When the wet-etch step in which aqueous F⁻ breaks the Sn-O bond of the SnO2 cluster model Sn(OH)3-OSn(OH)3 (no further explicit waters, etchant at 1 mol/L, a path on which the metal first binds the new group) is calculated with r²SCAN-D4/SMD//B3LYP-D4 (remark: this method missed its lab check; the change with temperature is unreliable; the metal has fewer neighbors than in many solids, so may react far more easily than its film; the metal may hold too few waters; with so few waters the separated reactants lie too high, so the etchant seems too reactive; ωB97M-V's barriers on metals are below measured ones; forms with a further bridge, which can be much lower, were left out), the base-10 logarithm of the per-bond Eyring rate in s⁻¹ at 80 °C and an etchant concentration of 1 mol L⁻¹ is -2.7.
We ran LC-ωPBE-D3(BJ)/SMD//B3LYP-D4 on aqueous hydrolysis of the silicon–nitrogen bond by H2O in silicon nitride modeled as the Si(NHSiH3)2F-NHSiH3 cluster (3 further explicit waters, in pure water, associative path) (remark: this method missed its lab check; the change with temperature is unreliable; ωB97M-V's Si-N barriers are far below those from measured etch rates) and found that its log10 of the reaction rate per bond in 1/s from the Eyring equation for pure water at 80 °C is 1.4 and its log10 of the reaction rate per bond in 1/s from the Eyring equation for pure water at 160 °C is 1.7.
When the cleavage of the Si–Si bond in the Si cluster model Si(OH)3-SiH3 by NH3 in water (3 further explicit waters, etchant at 1 mol/L, associative path) is calculated with ωB97M-V/C-PCM//B3LYP-D4 (remark: this method missed its lab check; the change with temperature is unreliable), the base-10 logarithm of the per-bond Eyring rate in s⁻¹ at 80 °C and an etchant concentration of 1 mol L⁻¹ is -3.0.
When Si–H bond scission by OH⁻(aq) in the SiGe model cluster SiH(GeH3)F–H (3 further explicit waters, etchant at 1 mol/L, associative path) is calculated with DLPNO-CCSD(T)/CBS//B3LYP-D4 plus ωB97M-V/SMD solvation (remark: this method missed its lab check; the change with temperature is unreliable; rough, as its top isn't a saddle), the base-10 logarithm of the per-bond Eyring rate in s⁻¹ at 80 °C and an etchant concentration of 1 mol L⁻¹ is 4.3.
When the aqueous cleavage of the Si-H bond of Si(OSiH3)(SiH3)2-H (a cluster model of silicon's native oxide) by water (3 further explicit waters, in pure water, associative path) is calculated with ωB97M-V/C-PCM//B3LYP-D4 (remark: this method missed its lab check; the change with temperature is unreliable), the log10 of the reaction rate per bond in 1/s from the Eyring equation for pure water at 80 °C is -3.8 and the log10 of the reaction rate per bond in 1/s from the Eyring equation for pure water at 160 °C is -2.4.
When the aqueous cleavage of the Si-Si bond of Si(OH)3-SiH3 (a cluster model of silicon) by water (4 further explicit waters, in pure water, associative path) is calculated with DLPNO-CCSD(T)/CBS//B3LYP-D4 plus ωB97M-V/SMD solvation (remark: this method missed its lab check; the change with temperature is unreliable), the log10 of the reaction rate per bond in 1/s from the Eyring equation for pure water at 80 °C is -4.4 and the log10 of the reaction rate per bond in 1/s from the Eyring equation for pure water at 160 °C is -2.9.
We ran LC-ωPBE-D3(BJ)/SMD//B3LYP-D4 on B–O bond breaking by NH2O⁻(aq) in the B(OH)2-OSi(OH)3 cluster model of borosilicate glass (3 further explicit waters, etchant at 1 mol/L, associative path) (remark: this method missed its lab check; the change with temperature is unreliable) and found that its base-10 logarithm of the per-bond Eyring rate in s⁻¹ at 80 °C and an etchant concentration of 1 mol L⁻¹ is 5.3.
When the aqueous cleavage of the Si-O bond of Si(CH3)(OH)2-OSi(OH)3 (a cluster model of a low-k organosilicate) by F⁻ (3 further explicit waters, etchant at 1 mol/L, associative path) is calculated with PBE0-D3(BJ)/SMD//B3LYP-D4 (remark: this method missed its lab check; the change with temperature is unreliable), the base-10 logarithm of the per-bond Eyring rate in s⁻¹ at 80 °C and an etchant concentration of 1 mol L⁻¹ is 1.5.
When OH⁻-induced Si–Si cleavage of SiH2(OH)-SiF3 in water (cluster model for Si) (3 further explicit waters, etchant at 1 mol/L, associative path) is calculated with LC-ωPBE-D3(BJ)/SMD//B3LYP-D4 (remark: this method missed its lab check; the change with temperature is unreliable), the base-10 logarithm of the per-bond Eyring rate in s⁻¹ at 80 °C and an etchant concentration of 1 mol L⁻¹ is 5.4.
We ran ωB97M-V/C-PCM//B3LYP-D4 on the aqueous cleavage of the Si-B bond of SiH2(OH)-BH3⁻ (a cluster model of boron-doped silicon) by OH⁻ (3 further explicit waters, etchant at 1 mol/L, direct path with no adduct) (remark: this method missed its lab check; the change with temperature is unreliable; continuum solvation is poor at so high a charge) and found that its base-10 logarithm of the per-bond Eyring rate in s⁻¹ at 80 °C and an etchant concentration of 1 mol L⁻¹ is -13.1.
When the aqueous cleavage of the Si-H bond of Si-H at a corner of a ten-atom cage cut from silicon and capped with H, as on a (111) face (a cluster model of silicon) by F⁻ (3 further explicit waters, etchant at 1 mol/L, associative path) is calculated with LC-ωPBE-D3(BJ)/SMD//B3LYP-D4 (remark: this method missed its lab check; the change with temperature is unreliable), the base-10 logarithm of the per-bond Eyring rate in s⁻¹ at 80 °C and an etchant concentration of 1 mol L⁻¹ is -10.6.
We ran ωB97M-V/C-PCM//B3LYP-D4 on the wet-etch step in which aqueous F⁻ breaks the Sc-O bond of the Sc2O3 cluster model Sc(OH)F(H2O)-OSc(OH)2(H2O) (3 further explicit waters, etchant at 1 mol/L, a path on which the metal first binds the new group) (remark: this method missed its lab check; the change with temperature is unreliable; the metal has fewer neighbors than in many solids, so may react far more easily than its film; the metal may hold too few waters; ωB97M-V's barriers on metals are below measured ones; forms with a further bridge, which can be much lower, were left out) and found that its base-10 logarithm of the per-bond Eyring rate in s⁻¹ at 80 °C and an etchant concentration of 1 mol L⁻¹ is 3.2.
We ran r²SCAN-D4/SMD//B3LYP-D4 on the aqueous cleavage of the Si-N bond of Si(NHSiH3)2(NH2)-NHSiH3 (a cluster model of silicon nitride) by water (helped by H3PO4) (3 further explicit waters, etchant at 1 mol/L, associative path) (remark: this method missed its lab check; the change with temperature is unreliable; probably overstates the barrier, as another protonated group would leave first; another path, with a much lower barrier, may be taken instead; ωB97M-V's Si-N barriers are far below those from measured etch rates) and found that its base-10 logarithm of the per-bond Eyring rate in s⁻¹ at 80 °C and an etchant concentration of 1 mol L⁻¹ is 5.0 and its base-10 logarithm of the per-bond Eyring rate in s⁻¹ at 160 °C and an etchant concentration of 1 mol L⁻¹ is 5.6.
We ran PBE0-D3(BJ)/SMD//B3LYP-D4 on the reaction of aqueous HF2⁻ with Si(SiH3)3-Br (a cluster model of Si after halogen etching) that breaks the Si-Br bond (3 further explicit waters, etchant at 1 mol/L, associative path) (remark: this method missed its lab check; the change with temperature is unreliable; rough, as its top isn't a saddle) and found that its base-10 logarithm of the per-bond Eyring rate in s⁻¹ at 80 °C and an etchant concentration of 1 mol L⁻¹ is 5.0.
When In-P bond breaking by HBr(aq) in InP modeled as an In(OH)2(H2O)-PH2 cluster (3 further explicit waters, etchant at 1 mol/L, its parts already together, a path on which the metal first binds the new group) is calculated with r²SCAN-D4/SMD//B3LYP-D4 (remark: this method missed its lab check; the change with temperature is unreliable; a lower path may exist; the metal has fewer neighbors than in many solids, so may react far more easily than its film; the metal may hold too few waters; ωB97M-V's barriers on metals are below measured ones), the log10 of the Eyring rate constant per bond (s⁻¹) at 80 °C and 1 M preassociated etchant is -4.4.
When HF2⁻ attack on a Si(OH)3-OSiH3 cluster representing SiO2 with Si–O bond rupture in aqueous medium (3 further explicit waters, etchant at 1 mol/L, associative path) is calculated with PBE0-D3(BJ)/SMD//B3LYP-D4 (remark: this method missed its lab check; the change with temperature is unreliable), the base-10 logarithm of the per-bond Eyring rate in s⁻¹ at 80 °C and an etchant concentration of 1 mol L⁻¹ is 4.1.
We ran PBE0-D3(BJ)/SMD//B3LYP-D4 on the aqueous cleavage of the Si-O bond of Si(OH)2-O in the ring Si(OH)2O(SiH2O)4 (a cluster model of SiO2) by HF2⁻ (3 further explicit waters, etchant at 1 mol/L, associative path) (remark: this method missed its lab check; the change with temperature is unreliable) and found that its base-10 logarithm of the per-bond Eyring rate in s⁻¹ at 80 °C and an etchant concentration of 1 mol L⁻¹ is 3.3.
We ran LC-ωPBE-D3(BJ)/SMD//B3LYP-D4 on the aqueous cleavage of the Si-O bond of Si(OSiH3)2F-OSiH3 (a cluster model of SiO2) by HO2⁻ (keeping its O-O bond) (3 further explicit waters, etchant at 1 mol/L, associative path) (remark: this method missed its lab check; the change with temperature is unreliable) and found that its base-10 logarithm of the per-bond Eyring rate in s⁻¹ at 80 °C and an etchant concentration of 1 mol L⁻¹ is 2.5.
When Si-Si bond cleavage by aqueous HF2⁻ at SiH2-SiH2 in the SiH2(SiH2)4 ring cluster model of amorphous silicon (3 further explicit waters, etchant at 1 mol/L, associative path) is calculated with PBE0-D3(BJ)/SMD//B3LYP-D4 (remark: this method missed its lab check; the change with temperature is unreliable; rough, as its top isn't a saddle), the base-10 logarithm of the per-bond Eyring rate in s⁻¹ at 80 °C and an etchant concentration of 1 mol L⁻¹ is -2.3.
When the aqueous cleavage of the Si-O bond of Si(OH)F2-OSiH3 (a cluster model of SiO2) by HO2⁻ (keeping its O-O bond) (3 further explicit waters, etchant at 1 mol/L, associative path) is calculated with ωB97M-V/C-PCM//B3LYP-D4 (remark: this method missed its lab check; the change with temperature is unreliable), the base-10 logarithm of the per-bond Eyring rate in s⁻¹ at 80 °C and an etchant concentration of 1 mol L⁻¹ is 0.6.
When the aqueous cleavage of the Ge-O bond of Ge(OH)3-OGe(OH)3 (a cluster model of GeO2) by acid hydrolysis with H3O⁺ (3 further explicit waters, etchant at 1 mol/L, associative path) is calculated with r²SCAN-D4/SMD//B3LYP-D4 (remark: this method missed its lab check; the change with temperature is unreliable; probably too high, as the hydronium must stay beside the bond), the base-10 logarithm of the per-bond Eyring rate in s⁻¹ at 80 °C and an etchant concentration of 1 mol L⁻¹ is 4.3 and the base-10 logarithm of the per-bond Eyring rate in s⁻¹ at 160 °C and an etchant concentration of 1 mol L⁻¹ is 3.8.
When the aqueous cleavage of the Al-O bond of Al(OH)2(H2O)-OAl(OH)2(H2O) (a cluster model of Al2O3) by OH⁻ (3 further explicit waters, etchant at 1 mol/L, hydrolysis) is calculated with PBE0-D3(BJ)/SMD//B3LYP-D4 (remark: this method missed its lab check; the change with temperature is unreliable; the metal has fewer neighbors than in many solids, so may react far more easily than its film; the metal may hold too few waters; ωB97M-V's barriers on metals are below measured ones; forms with a further bridge, which can be much lower, were left out), the base-10 logarithm of the per-bond Eyring rate in s⁻¹ at 80 °C and an etchant concentration of 1 mol L⁻¹ is 8.2.
We ran ωB97M-V/C-PCM//B3LYP-D4 on the hydrolysis of the Si–H bond of the silicon cluster model Si(SiH3)F2-H in water (3 further explicit waters, in pure water, associative path) (remark: this method missed its lab check; the change with temperature is unreliable) and found that its log10 of the reaction rate per bond in 1/s from the Eyring equation for pure water at 80 °C is 1.2 and its log10 of the reaction rate per bond in 1/s from the Eyring equation for pure water at 160 °C is 1.9.
We ran LC-ωPBE-D3(BJ)/SMD//B3LYP-D4 on the aqueous cleavage of the Si-O bond of Si(OH)2-O in the ring Si(OH)2O(SiH2O)2 (a cluster model of strained SiO2) by HF with H3O⁺ (3 further explicit waters, etchant at 1 mol/L, its parts already together, associative path) (remark: this method missed its lab check; the change with temperature is unreliable) and found that its log10 of the Eyring rate constant per bond (s⁻¹) at 80 °C and 1 M preassociated etchant is 1.5.
When the aqueous oxidation of the Si-H bond of Si(SiH3)3-H (a cluster model of silicon) by H2SO5 (3 further explicit waters, etchant at 1 mol/L, its parts already together, one-step oxidation) is calculated with LC-ωPBE-D3(BJ)/SMD//B3LYP-D4 (remark: this method missed its lab check; the change with temperature is unreliable; B3LYP-D4 and ωB97M-V disagree, so the saddle may be misplaced), the log10 of the Eyring rate constant per bond (s⁻¹) at 80 °C and 1 M preassociated etchant is -11.8 and the log10 of the Eyring rate constant per bond (s⁻¹) at 130 °C and 1 M preassociated etchant is -9.7.
When aqueous-phase oxidation of the Ge-H bond in the GeH(GeH3)2-H cluster model of Ge by the HO2⁻ anion (3 further explicit waters, etchant at 1 mol/L, one-step oxidation) is calculated with ωB97M-V/C-PCM//B3LYP-D4 (remark: this method missed its lab check; the change with temperature is unreliable; B3LYP-D4 and ωB97M-V disagree, so the saddle may be misplaced; probably too high, as this functional overestimates saddles with a long O-O bond; ωB97M-V's barriers for Ge and SiGe are far above those from measured etch rates), the base-10 logarithm of the per-bond Eyring rate in s⁻¹ at 80 °C and an etchant concentration of 1 mol L⁻¹ is -9.5.
When Si-Br hydrolysis (aq., HF-assisted, Si(SiH3)3-Br cluster for post-halogen-etch Si) (3 further explicit waters, etchant at 1 mol/L, associative path) is calculated with PBE0-D3(BJ)/SMD//B3LYP-D4 (remark: this method missed its lab check; the change with temperature is unreliable; rough, as its top isn't a saddle), the base-10 logarithm of the per-bond Eyring rate in s⁻¹ at 80 °C and an etchant concentration of 1 mol L⁻¹ is 5.1.
We ran LC-ωPBE-D3(BJ)/SMD//B3LYP-D4 on the aqueous cleavage of the Si-N bond of Si(NHSiH3)(OSiH3)(OH)-NHSiH3 (a cluster model of silicon oxynitride) by water (3 further explicit waters, in pure water, associative path) (remark: this method missed its lab check; the change with temperature is unreliable; ωB97M-V's Si-N barriers are far below those from measured etch rates) and found that its log10 of the reaction rate per bond in 1/s from the Eyring equation for pure water at 80 °C is -1.4 and its log10 of the reaction rate per bond in 1/s from the Eyring equation for pure water at 160 °C is -0.7.
We ran ωB97M-V/C-PCM//B3LYP-D4 on the aqueous cleavage of the Si-Si bond of Si(SiH3)F2-SiH3 (a cluster model of silicon) by HF (4 further explicit waters, etchant at 1 mol/L, associative path) (remark: this method missed its lab check; the change with temperature is unreliable) and found that its base-10 logarithm of the per-bond Eyring rate in s⁻¹ at 80 °C and an etchant concentration of 1 mol L⁻¹ is 0.6.
We ran PBE0-D3(BJ)/SMD//B3LYP-D4 on the aqueous cleavage of the Si-Si bond of SiF-Si across the dimer of a nine-atom cage cut from Si(100) and capped with H (a cluster model of silicon) by HF (3 further explicit waters, etchant at 1 mol/L, associative path) (remark: this method missed its lab check; the change with temperature is unreliable) and found that its base-10 logarithm of the per-bond Eyring rate in s⁻¹ at 80 °C and an etchant concentration of 1 mol L⁻¹ is 0.4.
When H2F3⁻ attack on a Si(OH)2F-OSiH3 cluster representing SiO2 with Si–O bond rupture in aqueous medium (3 further explicit waters, etchant at 1 mol/L, associative path) is calculated with PBE0-D3(BJ)/SMD//B3LYP-D4 (remark: this method missed its lab check; the change with temperature is unreliable), the base-10 logarithm of the per-bond Eyring rate in s⁻¹ at 80 °C and an etchant concentration of 1 mol L⁻¹ is 5.7.
We ran r²SCAN-D4/SMD//B3LYP-D4 on hydrolytic cleavage of the indium–phosphorus bond of the InP model compound In(OH)2(H2O)-PH2 by H2O in an aqueous medium (1 further explicit water, in pure water, hydrolysis) (remark: this method missed its lab check; the change with temperature is unreliable; the metal has fewer neighbors than in many solids, so may react far more easily than its film; the metal may hold too few waters; ωB97M-V's barriers on metals are below measured ones) and found that its log10 of the reaction rate per bond in 1/s from the Eyring equation for pure water at 80 °C is 0.7 and its log10 of the reaction rate per bond in 1/s from the Eyring equation for pure water at 160 °C is 1.5.